Calculations on CoMnNi6 (P4/mmm) with GGA-PBE yield a lattice constant a of 3.544 Å and a lattice constant c of 7.120 Å.
Calculations on an In atom occupying a Sn lattice site (In_Sn) (site 2 of 2) in CdMgO6Sn2 (R3) (25% In-doped) with GGA-PBEsol yield a lattice constant a of 5.412 Å, a lattice constant c of 14.41 Å, a mean distance from the doped site to its 6 nearest neighbours of 2.182 Å and a change in volume per atom of 0.461 %.
Calculations on AlBiCu6 (P-6m2) with GGA-PBEsol yield a lattice constant a of 5.509 Å, a lattice constant c of 4.185 Å, a density of 9.317 g/cm³, a mean distance to the nearest neighbour of 2.556 Å and a mean distance from Al to its 12 nearest neighbours of 2.690 Å.
Calculations on Al3In2N6Sc (P31m) with GGA-PBEsol yield a lattice constant a of 5.685 Å and a lattice constant c of 5.435 Å.